Computed values

Crystal  Space group  Case  Functional  Remark  Result
sinoite (disilicon dinitride oxide)  -  zinc-for-silicon substitution, spin state with total moment 2 μB for defect charge 0 and 1 μB for defect charge -1, metastable form of the defect at charge -1  HSE06 + one-dimensional multiphonon theory  the carrier changes its orbital on the way; from an extrapolated curve; near or past the s-wave limit, so it only shows fast capture; such values missed their lab check badly, and real capture can be far faster  hole capture cross section by direct multiphonon emission at 300 K for the defect in charge state -1 3.8e-14 cm²; hole capture cross section by direct multiphonon emission at 150 K for the defect in charge state -1 5.9e-14 cm²; hole capture cross section by direct multiphonon emission at 450 K for the defect in charge state -1 3.4e-14 cm²; direct multiphonon hole capture coefficient at 300 K for the defect in charge state -1 2.9e-07 cm³/s; E_a(σ_p) near 300 K, q = -1 before capture -0.01 eV
amorphous ZrO2  -  reaction Zr-O + H2O → Zr-OH + H-O of one molecule with one Zr-O bond, at one 2.02 Å bond picked as typical, with the attacked Zr bonded to 7 O, and the leaving O to 3 Zr at angles of 107° and 145° to the bond  rev-vdW-DF2 on r2SCAN+rVV10 geometries  barely checked against measurements; a learned potential made the glass; other bonds change too; probably about 0.2 eV too low, to judge by coupled cluster on molecules; the search is unsure in glasses with a metal; includes the molecule's move from another atom, where it may react more easily; the attacked bond doesn't fully break  barrier height from the molecule's lowest-energy configuration adjacent to the bond 0.83 eV
amorphous In-Ga-O with In:Ga = 3:1  -  Ga atom (with a share of the trapped electrons; neighbours O at 1.85, 1.89 and 1.90 Å; nearest metal In at 2.50 Å; 2.46 Å from the defect) at interstitial H (charge -1; as a hydroxyl; nearest metals Ga at 2.5 Å, Ga at 2.5 Å, In at 2.5 Å, In at 2.6 Å and In at 2.7 Å)  r2SCAN  such values missed their lab check; a learned potential made the glass; metals trap two of the electrons, and in HSE06 such forms are almost never as stable as charge +1  C_Q (e²qQ/h) of ⁷¹Ga -20.2 MHz; EFG tensor asymmetry 0.75
Chevrel-phase AgMo6Se8  -  crystal structure from r2SCAN  LAK + Boltzmann transport with a constant mean free path  not checked against measurements  orbital contribution to the transverse MR ratio (3-axis avg., B·λ = 100 T·nm) 1.5 %; orbital contribution to the transverse MR ratio (3-axis avg., B·λ = 1000 T·nm) 51 %; longitudinal orbital MR ratio [ρ(B) − ρ(0)]/ρ(0) at Bℓ = 100 T nm, three-axis mean 0.97 %; longitudinal orbital MR ratio [ρ(B) − ρ(0)]/ρ(0) at Bℓ = 1000 T nm, three-axis mean 25 %
hydrogenated a-SiC containing 42 atom % H (Si40C44H60 supercell)  -  reaction Si-C + H2 → Si-H + H-C of one molecule with one Si-C bond, at one 1.94 Å bond picked for a low transition state, with the attacked Si bonded to 3 C and 1 Si, and the leaving C to 1 H and 3 Si at angles of 105°, 111° and 112° to the bond  PBE0-D3(BJ) on r2SCAN+rVV10 geometries  not checked against measurements; the glass is a bond-switching model  insertion energy of the intact molecule from the gas phase to a site beside the bond in the empty glass 0.59 eV
amorphous 3:2:1 indium-gallium-zinc oxide  -  In atom (neighbours O at 2.10, 2.11, 2.13, 2.19, 2.25 and 2.29 Å; nearest metal Ga at 3.07 Å; 4.93 Å from the defect) at an O vacancy (charge +1; the missing O was bonded to 1 In, 1 Ga and 1 Zn; nearest metals Ga at 1.9 Å, Zn at 2.5 Å, In at 2.6 Å, In at 3.1 Å and Ga at 3.4 Å)  r2SCAN  not checked against measurements; a learned potential made the glass; it may ionize in a larger cell; this method's Ga and In couplings were 30 to 70% too small in two measured radicals; the isotropic part lacks core polarization; this form is never the stable one in HSE06  ¹¹⁵In isotropic hyperfine coupling constant 75.8 MHz; smallest-magnitude principal value of the ¹¹⁵In hyperfine tensor 74.0 MHz; intermediate-magnitude principal value of the ¹¹⁵In hyperfine tensor 74.3 MHz; largest-magnitude principal value of the ¹¹⁵In hyperfine tensor 78.9 MHz
(101)-oriented α-cristobalite SiO2 with a single-silanol surface concentration of 4.9 × 10¹⁴ cm⁻²  -  C atom (in C2H5Cl2HfO2; bonded to 2 H, O and C; one of 2 alike) of the adsorbed product of the step O-HfCl3* + glycol → O-HfCl2(OCH2CH2OH)* + HCl (earlier: HfCl4 binds at O-H and loses Cl as HCl), surface concentration Γ = 0.61 nm⁻²  r2SCAN ΔSCF on r2SCAN+rVV10 geometries  not checked against measurements; the product may have lower forms  core-level C 1s binding-energy shift (relative to C bonded to 2 H, O and C in gaseous glycol) 0.26 eV; initial-state part of the C 1s shift (relative to C bonded to 2 H, O and C in gaseous glycol) 1.28 eV; final-state (screening) part of the C 1s shift (relative to C bonded to 2 H, O and C in gaseous glycol) -1.02 eV
4H-silicon carbide  -  aluminum interstitial defect, 4H structure, net charge +3  r2SCAN  -  on-site force constant of Al along the softest direction 31.2 eV/Å²; Al self-force constant in the principal direction of intermediate stiffness 31.2 eV/Å²; on-site force constant of Al along the stiffest direction 31.4 eV/Å²
amorphous form of InGaZnO4  -  O atom (bonded to 1 In, 1 Ga and 2 Zn; 3.16 Å from the defect) at an O vacancy holding one H (charge -1; as H on metal; the missing O was bonded to 1 In and 2 Zn; nearest metals Zn at 1.9 Å, In at 2.2 Å, Zn at 2.4 Å, Ga at 3.0 Å and Zn at 3.5 Å)  LAK on r2SCAN geometries  such values missed their lab check; a learned potential made the glass; metals trap two of the electrons, and in HSE06 such forms are almost never as stable as charge +1  ¹⁷O quadrupolar coupling constant C_Q -2.50 MHz
an isolated pair of neutral Cs and Hg atoms  -  lowest electronic state found, relative to the separate atoms  scalar-relativistic CCSD(T)  not checked against measurements  interaction energy at a separation of 2.8 Å 1.101 eV; interaction energy at a separation of 3 Å 0.606 eV; interaction energy at a separation of 3.25 Å 0.263 eV; interaction energy at a separation of 3.5 Å 0.091 eV; interaction energy at a separation of 3.75 Å 0.010 eV
aluminum  Fm-3m, No. 225  cleavage fracture on a (111) plane decorated with Zr_Al substitutional defects, Zr areal density 3.63 nm⁻², i.e. 1 per 4 in-plane primitive cells, uncharged cell, interlayer spacing 2.30 Å at the cut  r2SCAN  not checked against measurements  change in the work of rigid separation from the pure host value, per zirconium atom 0.30 eV; σ_max of the rigid traction–separation curve 14.1 GPa; peak traction change Δσ_max/σ_max,0 relative to the pure crystal 3.9 %
bare TiN(100)  -  reaction MoCp2H2 → MoH2(C5H5)* + C5H5* (MoCp2H2 = bis(cyclopentadienyl)dihydridomolybdenum) at a full inhibitor layer of bis(dimethylamino)dimethylsilane (bound by SiMe2(NMe2)2 → SiC4H12N* + C2H6N*; 1.1 per nm²), 1.78 nm² cell  r2SCAN+rVV10  -  Bader charge of the reacting Ti atom at the transition state 1.86 e; Bader charge of the reacting N atom at the transition state -1.73 e; Bader charge of the reacting Mo atom at the transition state 1.25 e
initially bare monoclinic HfO2(-111), then modified (O replaced by 2 Cl: 0.8 per nm²)  -  recoil ejection of Cl from the surface, 6.731 eV Cl recoil perpendicular to and away from the surface, site 0.20 Å below the outermost atom, 2 Cl–Hf surface bonds, cell area 1.31 nm², 0 K, one run  r2SCAN molecular dynamics  the fragment may still share charge with the slab where its flight was stopped  potential energy gain after 80.31 fs 4.57 eV
the gas-phase reaction MoO(OMe)4 → MoO(OMe)3 + OMe  -  -  r2SCAN-D4//PBE0-D3(BJ)  not checked against measurements  bond dissociation enthalpy, ΔH_298 288.8 kJ mol⁻¹
180° domain wall on (110) in polar orthorhombic (Pca21) Hf0.5Zr0.5O2  -  with the tetragonal pattern reversed and the polar layers in register, cations ordered in planes that alternate along c  r2SCAN+rVV10  -  average hafnium bond length within a domain 2.144 Å; average zirconium bond length within a domain 2.160 Å; mean bond length of Zr at the wall 2.161 Å; mean bond length of Hf at the wall 2.144 Å; d_mean(Hf) at the domain-wall-motion transition state 2.174 Å; d_mean(Zr) at the domain-wall-motion transition state 2.186 Å
OH-terminated amorphous Al2O3 (7.2 OH nm⁻²)  -  H2 adsorbed on a full inhibitor layer of benzotriazole (bound by benzotriazole + OH* → C6H4N3* + H2O; 3.6 per nm²), 1.11 nm² periodic slab model  ωB97M-V//r2SCAN+rVV10  r2SCAN+rVV10 missed its lab check on layers' densities and losses; includes a surface proton's move; one patch of a glass that a learned potential made; the slab has a lower form  molecular adsorption energy (negative if bound) -0.20 eV
aluminum nitride  P6_3mc, No. 186  ordered alloy with Zn substituting for 1 of 8 Al atoms, WZ structure, P3m1 Al7ZnN8 cell, charge state q = 0, tension ∥ [0001], other σ_ij = 0  RPBE  -  σ_true (tension, ε = 14.3%) 33.3 GPa; σ_true (tension, ε = 15%) 32.7 GPa
*AlF2I → *AlFI + *F on Al3Ta(110) (Al-terminated)  -  -  RPBE//rev-vdW-DF2  this method puts whole depositions too far uphill  reaction energy with each species adsorbed separately 0.69 eV
Ga-substituted wurtzite Al0.75Sc0.25N (16.7% cation-site substitution)  -  (0001) growth plane, -1% biaxial strain, disorder represented by a single quasi-random Al28Sc12Ga8N48 supercell  LDA  the same calculation in r2SCAN+rVV10 missed its lab check  electromechanical coupling coefficient k_t² 10.9 %
5-layer stack of BN in Ab Bc Ab Ca Ab stacking  -  stacking written from the bottom layer up, anion sites capitalized  optB86b-vdW  not checked against measurements  E_VBM − E_vac (top side) -5.916 eV; conduction band minimum relative to the top vacuum level -1.723 eV
polar tetragonal (P4mm) PbTiO3(001) slab between the (001) faces of two short-circuited platinum electrodes  -  17 cation planes thick, ending in PbO, fcc Pt strained to fit the film, abrupt single-domain model, planes counted from the interface that the polarization points away from  r2SCAN+rVV10  not checked against measurements  layer-resolved density of states at E_F for cation layer 1 0.13 per eV per cation; layer-resolved density of states at E_F for cation layer 2 0.033 per eV per cation; layer-resolved density of states at E_F for cation layer 3 0.0048 per eV per cation; layer-resolved density of states at E_F for cation layer 4 0.0012 per eV per cation; layer-resolved density of states at E_F for cation layer 5 0.00014 per eV per cation; layer-resolved density of states at E_F for cation layer 6 4.5e-05 per eV per cation
trititanium aluminide  P6_3/mmc, No. 194  disorder due to antisite defects, chemical long-range order 0.00 on a scale from 0 for random to 1 for ordered  LDA on PBEsol geometries  -  DOS at E_F 0.99 states/(eV atom); ΔE per atom with respect to the ideal crystal 0.108 eV atom⁻¹
SiI2CH3* → CH3* + SiI2* on Si-terminated TaSi2(10-12)  -  -  rev-vdW-DF2  not checked against measurements  reaction energy with each species adsorbed separately 0.14 eV
Si(OH)3-SiH2OH + HO2⁻ reaction in water (Si–Si bond oxidation, silicon cluster model)  -  with 3 extra water molecules treated explicitly, 1 mol L⁻¹ etchant, oxidation via a multistep mechanism  LC-ωPBE-D3(BJ)/SMD//B3LYP-D4  this method missed its lab check; rough, as its top isn't a saddle  activation free energy at 25 °C (largest rise from the reactants or any earlier minimum) 47.3 kJ mol⁻¹; log10(k_Eyring/s⁻¹) per bond at 25 °C with 1 mol/L etchant 4.5
Y-substituted wurtzite GaN (33.3% cation-site substitution)  -  ε = +2% (biaxial), (0001) film, Ga32Y16N48 SQS supercell, collective wurtzite-to-wurtzite inversion via the layered-hexagonal geometry  LDA  the same calculation in r2SCAN+rVV10 missed its lab check; real films switch at far lower fields  intrinsic coercive field from the maximum slope of the switching path, forward 22.6 MV/cm; E_c,int from the path's maximum slope, backward direction 22.8 MV/cm
boron–rubidium neutral-atom pair in isolation  -  vs. E_cm, classical scattering on the repulsive part of V(r), lowest state found  scalar-relativistic LDA  not checked against measurements  σ_m at 100 eV 2.52 Å²; σ_m at 300 eV 1.34 Å²; σ_m at 1000 eV 0.579 Å²; σ_m at 3000 eV 0.235 Å²
surface reaction CH3OH_ads → CH3O_ads + H_ads on single-crystal Rh(211)  -  -  harmonic transition-state theory on optB88-vdW//rev-vdW-DF2  the same calculation in rev-vdW-DF2 missed its lab check on barriers  log10(k_f/s⁻¹) at 200 °C 8.6; log10(k_f/s⁻¹) at 300 °C 9.3; log10(k_f/s⁻¹) at 400 °C 9.8; base-10 logarithm of the per-site reverse rate constant in s⁻¹ at 300 °C and unit coverages 4.4; log10 of the reactive sticking coefficient at 300 °C -0.1
zb-GaN:Ge with Ge on 18.8% of cation sites and compensating cation vacancies on 6.25%  -  zero stress, one Ga36Ge9N48 special quasirandom structure (SQS)  PBEsol  not checked against measurements  lattice constant a 4.485 Å
beta-silicon nitride  -  chromium-for-silicon substitution, charge 0, spin 1, about Cs symmetry, nucleus: Si with 4 N at 1.73 Å, 3.04 Å from the atom with the most spin  HSE06  the isotropic part lacks core polarization  smallest-magnitude principal value of the ²⁹Si hyperfine tensor -4.67 MHz; ²⁹Si principal hyperfine coupling constant (intermediate in magnitude) -4.81 MHz; largest-magnitude principal value of the ²⁹Si hyperfine tensor -7.29 MHz
the gas-phase dissociation V(SiH3)3⁺ (rearranged) → V(SiH3)2 + SiH3⁺  -  -  ωB97M-V//ωB97X-D3(BJ)  not checked against measurements  D(0 K) 3.83 eV
reaction Pt(MeCp)(CH3)3* + O* → Pt(MeCp)(CH2)(CH3)2* + OH* on Pt(111)  -  -  rev-vdW-DF2  -  C-H bond length in the transition state (breaking bond) 1.33 Å; length of the forming H-O bond in the transition state 1.39 Å; magnitude of the imaginary vibrational wavenumber at the saddle point, slab kept rigid 1161 1/cm; net adsorbate charge at the transition state from Bader analysis -0.21 e; zero-point energy correction to the forward activation energy -0.08 eV
removal of one chlorine atom from an isolated MoOClBr molecule to leave MoOBr  -  -  ωB97M-V//ωB97X-D3(BJ)  not checked against measurements  bond strength (BDE, 0 K) 4.42 eV